r2SCAN+rVV10 gives a shorted capacitor of polar (Pca21) Hf0.5Zr0.5O2 (111) between Ru(0001) electrodes (6 cation planes thick, ordered alloy, hcp Ru strained to fit the film, abrupt single-domain model, polarization counted from cubic fluorite, with Ta in place of all the outermost cations and 1/2 O added for each outermost cation at its top interface, polarized toward the top interface, at the interface that the polarization points away from) (remark: not checked against measurements; the film became distorted at an interface) a density of atomic contacts across the interface between film-side Hf and electrode-side Ru of 15.5 per nm², a minimum d(Hf–Ru) across the interface (film Hf, electrode Ru) of 2.99 Å and a mean separation of film Hf and electrode Ru atoms in contact across the interface of 3.42 Å.